Compound & Case & Theory & Remark & E$_{bind}$ (>0 = bound) relative to free SH•, charge 0 before and after [eV] & Binding energy (positive if bound) relative to a free SH radical (Fermi level at the VBM of 4H-SiC) [eV] & Binding energy (positive if bound) relative to a free SH radical (Fermi level at mid-gap of 4H-SiC) [eV] & Binding energy (positive if bound) relative to a free SH radical (Fermi level at the CBM of 4H-SiC) [eV] \\
\hline
Si dangling bond (backed by three C) with added SH near the interface of SiO2 on the polar faces of 4H-SiC (model 3) & 0.7 Å into the 4H-SiC from its (0001) silicon-face interface with SiO$_{2}$ (interface 1) & hybrid DFT (HSE06) & one site in one model; the site was built around H, so may be tight; a lower structure may be missing; its depth differs with its charge; not checked against measurements & 3.33 & 1.79 & 3.33 & 3.03 \\